First-principles data

BiMgF6 (P-31c)
functional: DFT (r2SCAN)
highest spin moment in any atom-centred sphere: 0.14 μ_B
mean spin splitting ⟨ΔE_s⟩ of the filled bands (topmost 1 eV): 0.001 eV
splitting between spin-up and spin-down bands averaged over the bottom 1 eV of empty states: 0.00 eV
energy difference E_non-AM − E_AM between the most stable non-altermagnetic and altermagnetic orders: 0.7 meV per magnetic atom

V2Co3Ir3 (Pmmm)
functional: DFT (r2SCAN)
highest spin moment in any atom-centred sphere: 1.54 μ_B

HfVF6 (Fm-3m)
functional: r2SCAN+U
highest spin moment in any atom-centred sphere: 2.27 μ_B

RaAmTa2O7 (Immm)
functional: DFT (r2SCAN)
highest spin moment in any atom-centred sphere: 6.13 μ_B

CuAuO2 (R-3m)
functional: DFT (r2SCAN)
highest spin moment in any atom-centred sphere: 0.89 μ_B

AgPdV2S4 (P-3m1)
functional: DFT (r2SCAN)
highest spin moment in any atom-centred sphere: 0.50 μ_B

Y3NiPt8 (Cm)
functional: DFT (r2SCAN)
highest spin moment in any atom-centred sphere: 0.84 μ_B

C16H24Mn3N22O10 (P-1)
functional: r2SCAN+rVV10
highest spin moment in any atom-centred sphere: 4.12 μ_B